DFT-PBEsol run on Ce2Pd2Cd in P4/mbm finished: magnetic moment = 0.2 Bohr magnetons per atom
r2SCAN+rVV10 run on hexagonal Co3PtNi3 in No. 176 finished: magnetic moment = 1.2 Bohr magnetons per atom
DFT-PBEsol run on K2VBr6 in C2/m, (001) surface, 11.8 Å film finished: magnetic moment = 0.1 Bohr magnetons per atom
DFT-PBEsol run on cubic Fe2NiGa(110) slab in No. 216, 8.0 Å thick layer finished: magnetic moment = 1.2 Bohr magnetons per atom
DFT-HSE06 run on tetragonal FePtCu2(110) slab in No. 99, 5.7 Å thick layer finished: magnetic moment = 0.9 Bohr magnetons per atom
optPBE-vdW run on Ir4Co5 in I4/mmm, (110) surface, 11.0 Å film finished: magnetic moment = 0.9 Bohr magnetons per atom
DFT-HSE06 run on orthorhombic Sr4FePtO8 in No. 65 finished: magnetic moment = 0.3 Bohr magnetons per atom
PBEsol+U run on tetragonal HoTiGe(001) slab in No. 129, 7.6 Å thick layer finished: magnetic moment = 1.3 Bohr magnetons per atom
SCAN+rVV10 run on monoclinic CsFeI3 in No. 12 finished: magnetic moment = 0.8 Bohr magnetons per atom
DFT-PBEsol run on trigonal FeCo3Ni8 in No. 162 finished: magnetic moment = 1.1 Bohr magnetons per atom
r2SCAN+rVV10 run on tetragonal Cd4FeOSe4(100) slab in No. 82, 4.5 Å thick layer finished: magnetic moment = 0.4 Bohr magnetons per atom
DFT (LDA) run on FeIn2S4 in I-42m, (101) surface, 9.9 Å film finished: magnetic moment = 0.6 Bohr magnetons per atom
DFT (LDA) run on Rh4Co in C2/m, (001) surface, 11.2 Å film finished: magnetic moment = 0.4 Bohr magnetons per atom
r2SCAN+rVV10 run on rhombohedral La2CoCuO6 in No. 148 (remark: doubtful) finished: magnetic moment = 0.2 Bohr magnetons per atom
DFT-r2SCAN run on monoclinic CoRh2Pd12 in No. 12 (remark: doubtful: the cells may be in different spin or electronic states, so their differences needn't come from the stated change) finished: magnetic moment = 0.6 Bohr magnetons per atom
DFT-r2SCAN run on double perovskite strontium cobalt tungstate(100) slab in No. 87, 5.5 Å thick layer (remark: not the ground state) finished: magnetic moment = 0.3 Bohr magnetons per atom
r2SCAN+rVV10 run on Sc4FeCo3 in I4/mmm, (100) surface, 10.8 Å film finished: magnetic moment = 0.3 Bohr magnetons per atom
vdW-DF-cx run on cubic RuFeIrSi(110) slab in No. 216, 8.3 Å thick layer finished: magnetic moment = 0.9 Bohr magnetons per atom
DFT-PBEsol run on D019 trinickel aluminide(0001) slab, 8.1 Å thick layer finished: magnetic moment = 0.2 Bohr magnetons per atom
HSE12s run on cubic LaCrF6 in No. 225 finished: magnetic moment = 0.4 Bohr magnetons per atom
rVV10 run on monoclinic MnCoO4 in No. 12 (remark: doubtful) finished: magnetic moment = 0.3 Bohr magnetons per atom
DFT-HSE06 run on Nb3CrAl2C2 in P3m1, (11-20) surface, 6.1 Å film finished: magnetic moment = 0.3 Bohr magnetons per atom
DFT-PBEsol run on FeCo3B4 in Cmc21 finished: magnetic moment = 0.1 Bohr magnetons per atom
PBEsol+SOC run on tetragonal MgMnAu2 in No. 123 finished: magnetic moment = 1.0 Bohr magnetons per atom
WC run on cubic TiFe2Rh in No. 216 finished: magnetic moment = 1.2 Bohr magnetons per atom
r2SCAN+rVV10 run on trigonal TiMn2O6(10-10) slab in No. 162, 8.3 Å thick layer (remark: not the ground state) finished: magnetic moment = 0.7 Bohr magnetons per atom
DFT-PBEsol run on CrPdAg2 in P4/mmm finished: magnetic moment = 1.1 Bohr magnetons per atom
DFT-PBEsol run on ZrTaCo3Ni in R3m (remark: doubtful) finished: magnetic moment = 0.0 Bohr magnetons per atom
DFT-HSE06 run on triclinic Ru3Co4Ag in No. 1 finished: magnetic moment = 1.2 Bohr magnetons per atom
DFT-HSE06 run on trigonal CsKRhF6 in No. 156 finished: magnetic moment = 0.1 Bohr magnetons per atom
r2SCAN+rVV10 run on monoclinic CdMn2Br6 in No. 12, nanosheet, 1L finished: magnetic moment = 1.1 Bohr magnetons per atom
DFT-HSE06 run on Co2PdNi2 in I4/mmm, (110) surface, 5.4 Å film (remark: doubtful: the cells may be in different spin or electronic states, so their differences needn't come from the stated change) finished: magnetic moment = 1.3 Bohr magnetons per atom